SiH(NMe2)3 adsorbed on bare TiN(111), ending in Ti, coverage 1.08 per nm², intact
functional: rev-vdW-DF2
remark: at best metastable, as a reacted form is lower in r2SCAN+rVV10
shortest interfacial N-Ti bond, adsorbate N to substrate Ti: 2.24 Å